DFT results

Q: What does GGA-PBEsol give for monoclinic KTlIn$_{2}$F$_{4}$ in Pm, #6 (remark: doubtful: the cell and its end members may not have kept one structure)?
A: The mixing energy relative to KTl$_{3}$F$_{4}$ and KIn$_{3}$F$_{4}$ in the Pm structure is -13.08 meV atom⁻¹.

Q: What does HISS+SOC give for monoclinic KTl$_{2}$InF$_{4}$ in Pm, #6 (remark: doubtful: it includes the strain energy of another functional's geometry)?
A: The mixing energy relative to KTl$_{3}$F$_{4}$ and KIn$_{3}$F$_{4}$ in the Pm structure is -12.89 meV atom⁻¹.